r2SCAN predicts that BaCa(SO4)2 (space group P-3m1) has a bulk over shear modulus of 2.20, a longitudinal sound speed of 5.39 km/s, a transverse sound speed of 2.87 km/s, a mean sound speed of 3.21 km/s, a Debye temperature of 379 K and a minimum lattice thermal conductivity of 0.98 W/(m K).